DFT results

alpha-aluminium oxide (R-3c), Si<sub>Al</sub>–Cl<sub>O</sub> center, charge -1, spin 1/2, about C1 symmetry, nucleus: Al with 5 O at 1.80 to 1.99 Å and 1 Cl at 2.13 Å, 4.49 Å from the atom with the most spin
functional: hybrid DFT (HSE06)
remark: the isotropic part lacks core polarization
smallest-magnitude principal value of the ²⁷Al hyperfine tensor: 20.3 MHz
²⁷Al principal hyperfine constant A<sub>ii</sub> (middle in magnitude): 20.5 MHz
principal ²⁷Al hyperfine coupling of largest magnitude: 24.5 MHz